Calculations on an O atom (bonded to 2 In and 1 Ga; 2.26 Å from the defect) at an O vacancy (charge +2; the missing O was bonded to 2 In, 1 Ga and 1 Zn; nearest metals Ga at 1.7 Å, Zn at 2.1 Å, In at 2.4 Å, In at 2.5 Å and In at 3.5 Å) in amorphous In-Ga-Zn oxide (In:Ga:Zn = 2:3:1) with LAK on r²SCAN geometries (remark: such values missed their lab check; a learned potential made the glass; includes a lasting rearrangement of the glass) yield a ¹⁷O NMR quadrupolar coupling parameter C_Q of 5.43 MHz.

With r2SCAN, we obtain for vacancy-mediated Al self-diffusion in Al1 N1 Ti2 (P63/mmc) (native-atom diffusion, not impurity diffusion) a defect relaxation volume in the ground state of 0.0 Å3 and a defect relaxation volume in the saddle-point configuration of 2.3 Å3.

Calculations on the dissociation of gaseous CS2⁺ into CS and S⁺ with ωB97M-V//ωB97X-D3(BJ) (remark: not checked against measurements) yield a ΔE of dissociation at 0 K of 5.02 eV.

With HSE06 ΔSCF, we obtain for an O atom (bonded to 2 Si at 1.61 to 1.65 Å with an angle of 140°; 3.2 Å from the defect's centre; 0.5 Å into the amorphous Si4O5N2 from the interface) at interstitial H (charge -1; 0.7 Å into the Si from the interface) in a stack of Si4O5N2 on Si(001) (remark: atoms' shifts narrowly missed their lab check; one small model of the interface) an O 1s core-level shift relative to the same atom in the defect-free structure of -0.43 eV.

With harmonic transition-state theory on r²SCAN+rVV10//rev-vdW-DF2, we obtain for BH3* dissociation to BH2* + H* on F/Ir(111) with 7.8 F atoms/nm² (cell cross-section 1.03 nm^2) (remark: the same calculation in rev-vdW-DF2 missed its lab check on clean surfaces' barriers; any barrier to entering the layer is left out; no saddle was found on the path) a log10(reaction probability per collision from the gas) at 300 °C, site blocking by the layer ignored of 0.0.

With optB88-vdW//rev-vdW-DF2, we obtain for the reaction SiClF3* → SiClF2* + F* on Si-terminated hexagonal MoSi2(10-11) (remark: the same calculation in rev-vdW-DF2 missed its lab check) a reaction barrier measured from the adsorbed reactant of 0.95 eV and a transition-state energy relative to the gas-phase reactant of 0.58 eV.

Calculations on Ti on Ta's site in θ-TaN (P-6m2) with PBEsol (remark: a doubtful electronic state; not checked against measurements) yield a ΔE^f (hydrostatic, ΔV/V0 = -1.5%) of -65 meV, a ΔE^f (hydrostatic, ΔV/V0 = +1.5%) of 57 meV, an E_f(ε) − E_f(0) for biaxial strain ε = -2% in the (001) plane of -122 meV, an E_f(ε) − E_f(0) for biaxial strain ε = +2% in the (001) plane of 71 meV, a strain-induced shift in formation energy, uniaxial stress along [100], ε = -1% of -15 meV and a strain-induced shift in formation energy, uniaxial stress along [100], ε = +1% of 19 meV.

With r2SCAN, we obtain for an In atom (neighbours O at 2.11, 2.16, 2.19, 2.19, 2.20 and 2.27 Å; nearest metal Ga at 3.12 Å; 2.08 Å from the defect) at an O vacancy (charge +2; the missing O was bonded to 2 In and 2 Ga; nearest metals In at 2.1 Å, Ga at 2.4 Å, Ga at 2.5 Å, In at 2.5 Å and Ga at 3.6 Å) in a-In-Ga-O (cation ratio In:Ga = 1:2) (remark: such values missed their lab check, which had only other elements; a learned potential made the glass) a ¹¹⁵In NQCC (C_Q) of 127 MHz and a ηQ of 0.85.

With rev-vdW-DF2, we obtain for an ordered monolayer of the amine C6H7N (R-NH2 → RNH2*, R = phenyl) on adsorbate-free Cu(111) surface (Γ = 4.55 molecules nm⁻², 2/cell) (remark: not checked against measurements) a work function of the bare surface of 5.06 eV.

Calculations on an N atom (in NH2; bonded to 2 H, and to O of the surface; accepting an H bond from O) of reacted NH (turned into NH2 (with H from the slab, on O)) on amorphous Al2O3 with 7.2 OH groups/nm² (surface coverage 0.90 nm⁻²) with r²SCAN ΔSCF on r²SCAN+rVV10 geometries (remark: one small patch, and a learned potential made the glass; the surface is metastable, as it has a lower form; other products may be lower) yield a N 1s core ionization energy (relative to the vacuum level of the surface with no adsorbate, calibrated using one experimental peak) of 405.97 eV.

With PBEsol, we obtain for ZrO2 in the polar orthorhombic (Pca2₁) phase with anion-site N (3.12%) and compensating vacancies on 1.56% of the O sites ((001)-oriented film, -2% biaxial strain, Zr32O61N2 supercell) (remark: not checked against measurements) a mean static k value at fixed strain of 24.7, a through-thickness static dielectric constant at fixed strain of 27.5, an average high-frequency dielectric constant ε∞ of 5.62, a low-frequency dielectric constant along [100], the long axis, at constant strain of 21.3, an ε22(0), electronic plus ionic, at fixed strain of 25.3 and an εcc(0) at fixed strain, c being the polar axis of 27.5.

With B2GP-PLYP-D3(BJ)//ωB97X-D3(BJ), we obtain for the gas-phase dissociative electron attachment e⁻ + MgCp(SMe) → Mg(SMe)⁻ + Cp (remark: not checked against measurements) a thermochemical threshold at 0 K of 2.26 eV.